DFT results

We ran r2SCAN on the asymmetric 35.4° grain boundary (1 -4 1)/(-11 -4 5) (Σ27) in fcc Al and found that its excess volume per area is 0.52 Å and its shortest Al-Al distance is 2.55 Å.
We ran r2SCAN on the asymmetrical 22° grain boundary (10 $\bar{9}$ $\bar{1}$ 7)/(5 $\bar{1}$1 6 7) of hcp Ru and found that its excess volume per area is 0.27 Å and its shortest Ru-Ru distance is 2.38 Å.
When the asymmetric 44.4° grain boundary (1 -11 5)/(-1 -1 1) (Σ21) in bcc Mo is calculated with r2SCAN, the excess volume per area is 0.25 Å and the shortest Mo-Mo distance is 2.44 Å.
We ran r2SCAN on the antiphase boundary on (1 1 1) with displacement vector 1/2[1 -1 0] in L12 Al3Sc and found that its excess volume per area is 0.20 Å, its shortest Al-Al distance is 2.79 Å, its shortest Al-Sc distance is 2.81 Å and its shortest Sc-Sc distance is 3.12 Å.